## cubic PbTh [Pm-3m]
DFT-PBEsol results
electronic density of states near the Fermi level (within about 0.2 eV): 1.693 states/eV per atom
total-energy difference E − E_I41/amd: 52.68 meV/atom

## Ni4SiGe3 [Pm]
WC results
electronic density of states near the Fermi level (within about 0.2 eV): 0.298 states/eV per atom